Q: What does rev-vdW-DF2 give for ZnF/Rh(111)?
A: The closest Zn(ads)–Rh(surf) contact is 2.60 angstrom and the intra-adsorbate Zn–F bond length is 1.77 angstrom.